kotulskite (PdTe) [P63/mmc], Br substituting for Te, 1 in 16; SCAN+rVV10 (remark: doubtful: it includes the strain energy of another functional's geometry); substitution energy: 0.22 eV
Hf₃La₂O₉ [I23, cubic], Hf-site vanadium, 1 out of 6; HSE06 hybrid DFT (remark: doubtful: it includes the strain energy of another functional's geometry); substitution energy: 2.79 eV
tetragonal CsO₂, point defect Ba_Cs, 1 out of 8; DFT (PBEsol); substitution energy: -3.28 eV
Ti3Cu2O [P4132], Ni substituting for Cu, 1 in 8; r²SCAN+rVV10 (remark: doubtful: it includes the strain energy of another functional's geometry); substitution energy: -0.37 eV
2Ha-TaSe₂, point defect Ca_Ta, 1 out of 8; DFT-LDA (remark: doubtful: it includes the strain energy of another functional's geometry); substitution energy: 0.50 eV
A15 AuV₃, point defect As_Au, 1 out of 8; SevenNet-0 (machine-learned potential); substitution energy: -1.84 eV
SnInNi₆ [P6̄m2, hexagonal], point defect Pd_Ni (site 2 of 2), 1 out of 18; r²SCAN-L (remark: doubtful: it includes the strain energy of another functional's geometry); substitution energy: -0.17 eV
ScRhAu2 [P4/mmm], Nb substituting for Sc, 1 in 8; r2SCAN meta-GGA; substitution energy: 2.87 eV
FeScSi [P4/nmm, tetragonal], point defect Cu_Fe, 1 out of 8; DFT (PBEsol); substitution energy: 0.47 eV
Pt9AgCu2 [P4/mmm], Pb substituting for Ag, 1 in 4; SevenNet-0 (machine-learned potential); substitution energy: -0.67 eV
AlIn₃PAs₃ [Pmm2, orthorhombic], point defect Ga_Al, 1 out of 4; MACE-MPA-0+D3(BJ) (machine-learned potential); substitution energy: 0.32 eV
GeSiC₃ [R3̄m, rhombohedral], point defect Al_Si, 1 out of 8; DFT-LDA (remark: doubtful: it includes the strain energy of another functional's geometry); substitution energy: 0.76 eV
ZrCo₂Si₂ [I4/mmm, tetragonal], point defect Ga_Co, 1 out of 10; r2SCAN meta-GGA; substitution energy: 1.63 eV
Sc3GaCN [P-3m1], Hf substituting for Sc (next to 3 C), 1 in 18; HSE06 hybrid DFT; substitution energy: -1.38 eV
WNi6Ga [P4/mmm], Al substituting for Ga, 1 in 4; PET-OMat-S (machine-learned potential); substitution energy: -0.55 eV
Tl4PbTe3 [I4/mcm], Br substituting for Te (8-fold site), 1 in 12; rMS-RPBEl (remark: doubtful); substitution energy: -0.19 eV